Simulation summary

Crystal; Symmetry; Case; Method; Remark; Result
β-sodium metagallate; -; (010) surface plane, 10.8 Å thick; DFT-PBEsol; -; EA 3.43 eV
Rh₃Co₇; Amm2, #38; (010) surface plane, 12.8 Å thick; DFT (LDA); -; workfunction 4.40 eV
Sc₄N₂Se₃; C2/m, #12; (010) surface plane, 7.3 Å thick; hybrid DFT (HSE06); -; surface formation energy 1.06 J m-2
ordered YTe₀.₅S₀.₅; P6₃/mmc, #194; (112̄0) surface plane, 6.0 Å thick; DFT (LDA); -; DOS within ~0.2 eV of EF 0.542 states/eV per atom
Au₄Sn₂Bi₃; C2/m, #12; (010) surface plane, 8.4 Å thick; r²SCAN+D3(BJ); doubtful: it includes the strain energy of another functional's geometry; surface formation energy 0.71 J m-2
BaGaBi; P3m1, #156; -; MN15; -; calculated band gap Eg 1.47 eV
SrPdAg4; P-6m2; neutral Ag-on-Pd antisite, 36-atom cell, from the pure elements; MACE-MPA-0 (machine-learned potential); -; defect formation enthalpy ΔHf 0.42 eV
ZrCo₄P₂; P4₂/mnm, #136; (001) surface plane, 3.5 Å thick; DFT-PBEsol; -; calculated band gap Eg 0.00 eV
Ca₃MgPd₈; P1, #1; neutral vacancy on the Ca sublattice (VCa) (next to 3 Ca, 1 Mg and 12 Pd), 36-atom supercell, referenced to the pure elements; MACE-MPA-0 (machine-learned potential); -; defect formation enthalpy ΔHf 2.37 eV
Ru2Cl5I; Amm2; Mn substituting for Ru, 1 in 8; PET-OMat-S (machine-learned potential); doubtful: it includes the strain energy of another functional's geometry; energy of substitution -1.39 eV
Ti₄InSbN₂; P6̄m2, #187; (112̄0) surface plane, 4.7 Å thick; DFT (r2SCAN); -; "mean distance to the closest neighbouring atom 2.207 Å; slab thickness between the outermost nuclei 4.253 Å; shortest interatomic distance 1.947 Å"
Ni5AsTe2; -; P substituting for As in a sheet, 1 in 4; hybrid DFT (HSE06); -; workfunction 4.45 eV